SCAN gives Sc2GaAlO6 (No. 187) (ε_[1-100] = -1.5%, uniaxial) a me* of 0.58 m_e.
PBE+D3 gives Ga6N5P (No. 156) a volume per atom of 12.8 Å^3/atom.